Simulation summary

Formula & Space group & System & Theory & Remark & m_e* [m_e] & experiment \\
\hline
O10 Sb1 Ta1 V2 & No. 75 & biaxial ε_∥ = -1.6%, (001) plane & RPBE & - & 1.21 & - \\
Al1 O3 Sc1 & No. 148 & R3 ordered phase, 36% dissimilar pairs & GGA-PBEsol & - & 2.09 & - \\
O2 Si1 & No. 9 & - & vdW-DF-cx & - & 0.55 & O2 Si1 (amorphous): electron mass = 0.5 m_e (film, tunnelling effective mass, thermally grown thin oxide, Fowler-Nordheim tunnelling) \\
Bi2 Hf4 K1 Na1 O12 & No. 25 & (100) in-plane biaxial strain of +1%, no out-of-plane cell relaxation & GGA-PBEsol & doubtful & 0.53 & - \\
edgarbaileyite (Hg6Si2O7) & - & +1% strain along [010], no Poisson relaxation & GGA-PBEsol & - & 0.44 & - \\
MgCdSn2O6 & R3 & +1% biaxial strain in the (0001) plane, other dimensions held & PBEsol+D3 & - & 0.21 & - \\
Ge1 Mg1 O6 Sn4 & No. 99 & - & DFT-LDA & - & 0.36 & - \\
O7 Sc2 Ti2 & No. 12 & +1.5% [100] uniaxial strain & GGA-PBEsol & - & 2.74 & - \\